DFT (r2SCAN) gives CdCu2SiSe3S (space group Cm) (remark: signs depend on the cell's orientation) a piezoelectric strain coefficient (d11) of -0.1 pC/N, a piezoelectric strain coefficient (d12) of 0.2 pC/N, a piezoelectric strain coefficient (d13) of 0.2 pC/N, a piezoelectric strain coefficient (d15) of -5.3 pC/N, a piezoelectric strain coefficient (d24) of 6.5 pC/N and a piezoelectric strain coefficient (d26) of 1.3 pC/N.